First-principles data

We ran ωB97M-V//ωB97X-D3(BJ) on the reactant complex of the gas-phase protolysis WH2Cp2 + HCl → WHCp2Cl + H2 (singlet) (remark: not checked against measurements) and found that its enthalpy at 298 K relative to the separated reactants is -33.5 kJ/mol.